With PET-MAD-S 1.6 (machine-learned potential), we obtain for Ag3Pd2Sn (C2) a Voigt–Reuss–Hill shear modulus of 28.23 GPa, a Young's modulus E in the Hill approximation of 77.88 GPa, a highest phonon frequency at q = 0 for the cell used in the calculation of 181.4 1/cm, a mixing enthalpy with respect to R32 Pd₅Sn and R32 Ag₅Sn of 2.165 meV per atom, a polycrystalline Poisson's ratio ν (Hill average) of 0.379 and a vL (polycrystal) of 3.711 km s⁻¹.

Calculations on a beryllium substitutional on silicon (BeSi) in SiO₂ (P6₃22) (1 in 12) with r²SCAN (remark: doubtful: the cell's symmetry or starting geometry may have kept it from a lower structure) yield a largest single-site spin moment (m_max) of 0.371 Bohr magnetons.

Calculations on Fe substituting for Te in alpha-TeO2 (P41212) (1 in 16) with r²SCAN yield a cell length a of 4.820 Å, a c lattice constant of 7.693 Å, a mean dopant-site bond length (CN = 4) of 1.804 Å and a relative variation of the volume per atom of -1.181 %.

With HSE06, we obtain for a tin substitutional on vanadium (Sn_V) in CoVO₄ (C2/m) (1 in 6) (remark: doubtful) an energy of substitution of 5.42 eV.